## Ga6Te3Se2S, freestanding sheet
PET-OMat-S (machine-learned potential) results
remark: doubtful: the cell and its end members may not have kept one structure
alloy formation energy referenced to the corresponding Ga2TeSe and Ga2TeS sheets: -1.427 meV atom⁻¹